Computed values

[transition-state theory on r²SCAN+rVV10 (no better than guessing on published processes)] clean W(110) vs. a-Si3N4 bearing 4.3 NH2/nm² and 4.3 NH/nm², initial uptake of tetrakis(dimethylamido)hafnium after the inhibitor (dimethylamino)trimethylsilane (100 Pa; a full layer wherever it stays), under 10 Pa of precursor (remark: this method missed its lab check on sticking probabilities; first steps on ideal surfaces, not a film's selectivity; one patch of a glass that a learned potential made; the slab has a lower form; this approach missed its lab check on selectivity; uptake on W(110) may be too high): base-10 logarithm of the uptake rate on W(110) relative to Si3N4 at 150 °C = -10.8, base-10 logarithm of the uptake rate on W(110) relative to Si3N4 at 250 °C = -9.1, base-10 logarithm of the uptake rate on W(110) relative to Si3N4 at 350 °C = -7.7